Li4Mg2Sn2SeS7 (P1) / r²SCAN / volume: 22.7 Å³/atom
InGaSe₂ (Pmm2), nanosheet, 2-layer / HSE06+D3 / computed smallest direct gap: 2.095 eV
ScZr₃In₃ (P6₃/m) / HISS / computed band gap: 0.00 eV
CuHg2BS4 (I-4), (100) surface, 13.6 Å film / SCAN+rVV10 / computed smallest direct gap: 0.749 eV
Rh₃NiAl₂ (P4/mmm) / GGA-PBEsol / density of states within about 0.4 eV of the Fermi level: 0.849 states/eV per atom / spin polarisation near the Fermi level: -39.00 % / largest spin moment on one atom: 0.778 μB
La₅PAs₄ (Immm), (010) slab, film 9.1 angstroms in thickness / HSE / computed smallest direct gap: 0.180 eV
Ga3AsSb2 (Pmm2), neutral Li interstitial, 24-atom cell / r²SCAN / largest shift of a host atom: 0.096 Å
Mn4Al3, (001) film, about 10 Å thick ({100} on the underlying cubic axes), with In for the outermost Al / TASK / net moment: 1.86 μB/atom
MgScZr2 (Pmm2) / GGA-PBEsol (remark: without LO-TO splitting) / top optical phonon: 238 cm-1
SrSn₂O₃ (Cmcm) / SCAN / volume: 18.7 Å³/atom
Fe₆CoNi (P4/mmm) / GGA-PBEsol / energy of mixing from Fe3Co and Fe3Ni in the Fm-3m structure: -3.301 meV/atom
β-BiI (C2/m), neutral iodine monovacancy (site 1 of 2), 24-atom supercell, Bi-rich conditions / PET-OMat-S+D3(BJ) (machine-learned potential) / defect formation energy: 1.03 eV
Na₂ZnSn₂S₆ (Fdd2), mercury incorporated on the sodium sublattice, 1/8 substitution / optPBE-vdW (remark: doubtful: it includes the strain energy of another functional's geometry) / substitution energy: 2.96 eV
Nb₅WC₂N₄ (P3m1) / rev-vdW-DF2 / density of states within about 0.4 eV of the Fermi level: 0.290 states/eV per atom
CaLaSi2 (Cmcm), (001) surface, 9.8 Å film / GGA-PBEsol / computed band gap: 0.00 eV
C15 TiCo2 (Fd-3m), Hf substituting for Co, 1 in 16 / HSE / substitution energy: -0.05 eV
CaOCl (C2/m) / HSE06+D3 / computed band gap: 5.16 eV
TmPd₂Sn (Fm3̄m), (110) slab, film 4.7 angstroms in thickness / PBEsol+SOC / work function: 3.09 eV
Mo2RhNi (Pmmm), (110) surface, 6.6 Å film / HSE / density of states within about 0.2 eV of the Fermi level: 0.694 states/eV per atom
Mn2SnF6 (P-31m), (11-20) surface, 8.3 Å film / r2SCAN+rVV10 (remark: doubtful: it includes the strain energy of another functional's geometry) / surface energy: 0.42 J/m2
ZrAu2Al (Fm-3m), (110) surface, 4.6 Å film / HSE (remark: doubtful: it includes the strain energy of another functional's geometry) / surface energy: 1.31 J/m2
C15 Laves phase TaV₂, scandium incorporated on the vanadium sublattice, 1/16 substitution / r2SCAN+SOC / substitution energy: 2.29 eV
LaPtGa₃ (I4mm) / HSE (remark: doubtful: it includes the strain energy of another functional's geometry) / energy of formation: -0.96 eV/atom
Ga₆SbAs₅ (P31m) / r²SCAN / lattice constant a: 7.015 Å / lattice constant c: 6.678 Å